Calculated properties

Si5CGe4 (space group Cm), (010) surface, 7.5 Å film by DFT-PBEsol -> mean distance to the nearest neighbour 2.174 Å, distance between the film's outermost nuclei 6.776 Å, shortest distance between two atoms 1.822 Å